DFT results

DFT (PBE) predicts that the (1 0 0) TaW surface (Cmmm, orthorhombic) (4.9 Å thin film) has a mean nearest-neighbor separation of 2.664 Å, a z_max − z_min of the slab's atomic positions of 2.900 Å and a smallest interatomic separation of 2.639 Å.

HSE06 hybrid DFT predicts that LaYO3 (lanthanum yttrium oxide) (C2/m, monoclinic) has a calculated electronic band gap of 5.38 eV.

DFT (PBEsol) predicts that ordered Zr0.5Ti0.5N (R-3m, rhombohedral) has a lattice parameter a of 3.101 Å and a c-axis length of 30.40 Å.

r2SCAN+rVV10 predicts that a sheet of TlI (Cmcm) (2 layers) has an EA of 2.62 eV. Experiment gives TlI (Cmcm) an electron affinity of 3 eV (p-type).

r2SCAN+D3(BJ)-ATM predicts that the (0 1 0) surface plane of Ta2O5 (tantala) (Cmmm, orthorhombic) (6.5 Å thin film) has an EA of 3.47 eV. When Ta2O5 (phase not stated) is measured, the electron affinity is 3.3 eV.

DFT (PBE) predicts that V_N^× in w-boron nitride (N-rich limit, 48-atom supercell) has a formation energy E_f of 7.66 eV.

DFT (PBEsol) predicts that the (1 1 0) rocksalt tin monoselenide surface (18.9 Å thin film) has an electron work function of 4.20 eV. As measured, SnSe (Pnma) has a work function of 3.9 eV.

DFT (PBEsol) predicts that the (11-20) WC-type molybdenum mononitride surface (P-6m2, hexagonal) (5.7 Å thin film) has a surface formation energy of 2.21 J/m^2.

HSE06@PBE predicts that the (0 1 0) m-hafnia surface (10.3 Å thin film) has a calculated electronic band gap of 3.28 eV. In experiments on bulk HfO2 (monoclinic, P21/c), the band gap is 5.7 eV.

LDA (VWN) gives MoRu4 (P-6m2, hexagonal) an average DOS within approximately ±0.4 eV of the Fermi level of 0.910 states/eV per atom.

DFT (PBEsol) predicts that the (11-20) Mg4S2SeTe surface (P3m1, trigonal) (6.3 Å thin film) has an EA of 3.17 eV.

rVV10 predicts that S_Se (site 2 of 4) in NbW3Se8 (P-6m2, hexagonal) (1 out of 24) has an energy of substitution of -0.60 eV.

SevenNet-l3i5 (machine-learned potential) gives HfZrO4 (Pmmn) a mean atomic volume of 11.5 Å³/atom.

AM05 gives a neutral Mn vacancy in MnO (R-3m) (28-atom cell, Mn-rich) (remark: doubtful: it includes the strain energy of another functional's geometry) a formation energy E_f of -0.30 eV.

HSE06@PBE gives the (0001) β-silicon nitride surface (4.4 Å thin film) a calculated smallest valence-to-conduction band gap at the same k-point of 2.826 eV. Measurements on bulk Si3N4 (γ, spinel, Fd-3m) find a band gap of 5.05 eV.

CHGNet 0.3.0 (machine-learned potential) predicts that MnCdV2O7 (C2) (remark: not the ground state) has a Debye temperature (elastic) of 292.4 K.